| formula | symmetry | case | method | remark | result |
|---|---|---|---|---|---|
| Bi₂BaO₄ | C2/m | Ba_{Bi} center, 4i site, fractional coordinates 0.1, 0, 0.81, growth regime where this defect forms most readily | r2SCAN+rVV10 with HSE06 band edges | further charges may be stable | defect formation energy E^f for a mid-gap Fermi level 1.33 eV |
| perovskite-type Rh₃YB | - | - | r2SCAN | - | Curie point temperature 95 K; spin-wave stiffness coefficient 324 meV Å²; exchange stiffness constant 1.0 pJ/m |
| MnSeO4·H2O | C2/c | at 300 K | r2SCAN+U | - | phonon thermal conductivity along the a axis 2.9 W/m·K; phonon thermal conductivity along b 2.4 W/m·K; LTC along the c-axis 2.6 W/m·K |
| monoclinic Ta₂O₅(100)/orthorhombic FeSe₂(010) interface | - | - | r2SCAN+rVV10 with HSE06 band edges | - | VBM of Ta₂O₅ relative to FeSe₂ -3.06 eV; CBM of Ta₂O₅ relative to FeSe₂ 0.06 eV |
| PtVB | Cmcm | - | r2SCAN | - | main component Vzz of the EFG tensor at B -0.28 ×10²¹ V/m²; EFG asymmetry parameter η at the B site 0.87; B quadrupolar coupling magnitude 0.276 MHz; highest zero-field quadrupole resonance frequency of the B nuclei 0.155 MHz |
| P-4m2 AlInP2(112) [zincblende (110)] on Pnma PbBr2(100) | - | - | r2SCAN+rVV10 with HSE06 band edges | this method missed its lab check | CBM of AlInP₂ relative to PbBr₂ 0.27 eV |
| α-B | R3̄m | Bᵢ center | r2SCAN with HSE06 band edges | further charges may be stable | number of singly occupied orbitals in the 0 charge state 1; number of singly occupied orbitals in the -1 charge state 0.00 |
| Bi2Pt2O7 | Fd-3m | Mn on Pt's site, in equilibrium with the phases into which the crystal would decompose | r2SCAN with HSE06 band edges | further charges may be stable | defect formation energy E^f for a mid-gap Fermi level 0.24 eV |
| Au₂AgPS₄ | I222 | - | r2SCAN+rVV10 | - | main component Vzz of the EFG tensor at Au -43.4 ×10²¹ V/m²; EFG asymmetry parameter η at the Au site 0.30; Au quadrupolar coupling magnitude 575 MHz; highest zero-field quadrupole resonance frequency of the Au nuclei 292 MHz |
| AlCoY₃S₇ | P6₃ | - | HSE06 | - | theoretical energy band gap 2.5 eV |
| Ag₂SrO₄ | I4₁/a | - | r2SCAN | - | polaronic electron mass 3.9 m0 |
| GeSbTe₃ | R3̄ | neutral V_{Sb} center, under antimony-rich conditions | r2SCAN+rVV10 | - | defect formation energy 0.9 eV |
| Cu2V2O7 | Fdd2 | at 300 K | r2SCAN | - | phonon frequency below which 50% of the heat is carried 73 cm-1; phonon frequency below which 90% of the heat is carried 257 cm-1 |
| GaN–a-Sc₀.₈La₀.₂O₁.₅ interface | - | - | r2SCAN | a learned potential made the glass | gate dielectric density 4.271 g/cm3; gate dielectric optical permittivity ε_opt 4.143 |
| ThAuCsSe₃ | Cmcm | gold-197 Mössbauer spectra | r2SCAN+rVV10 | - | quadrupole splitting (QS) at the Au site -0.96 mm/s; main component Vzz of the EFG tensor at Au -8.94 ×10²¹ V/m²; EFG asymmetry parameter η at the Au site 0.23 |
| orthorhombic BaNb₂O₆(001)/rhombohedral CaUO₄(011̄2) interface | - | - | r2SCAN+rVV10 with HSE06 band edges | - | VBM of BaNb₂O₆ relative to CaUO₄ 0.44 eV; CBM of BaNb₂O₆ relative to CaUO₄ 1.21 eV |